crystal  case  method  theoretical E_g (at the transition state) [eV]
polar orthorhombic (Pca21) Hf0.5Zr0.5O2 with Ce on 12.5% of the cation sites  (111) film at 0% biaxial strain, one quasi-random Hf14Zr14Ce4O64 cell, uniform polarization reversal with the polar and spacer layers swapping roles  HSE06 on r2SCAN+rVV10 geometries  4.02